DFT results

TMS-functionalized α-cristobalite SiO2(101) with 2.4 O-TMS and 2.4 OH per nm², C atom (in a molecule with no bond to the surface; bonded to 3 H and O) of intact adsorbed Hf(MeCp)2Me(OMe), surface coverage 0.61 nm⁻² / r2SCAN ΔSCF on r2SCAN+rVV10 geometries (remark: not checked against measurements; one of several forms of this termination) / core-level C 1s binding-energy shift (relative to C bonded to 3 H and O in gaseous Hf(MeCp)2Me(OMe)): -1.35 eV / initial-state part of the C 1s shift (relative to C bonded to 3 H and O in gaseous Hf(MeCp)2Me(OMe)): -0.38 eV / final-state (screening) part of the C 1s shift (relative to C bonded to 3 H and O in gaseous Hf(MeCp)2Me(OMe)): -0.97 eV
β-Si3N4 (0001) facet functionalized with NH2 at 6.0/nm² and NH at 6.0/nm², C atom (in a molecule with no bond to the surface; bonded to 3 H and C; one of 3 alike) of intact adsorbed tBuCOOH, surface coverage 0.67 nm⁻² / HSE06 ΔSCF on r2SCAN+rVV10 geometries (remark: not checked against measurements) / core-level C 1s binding-energy shift (relative to C bonded to 3 H and C in gaseous tBuCOOH, a mean over 3 such atoms): -1.75 eV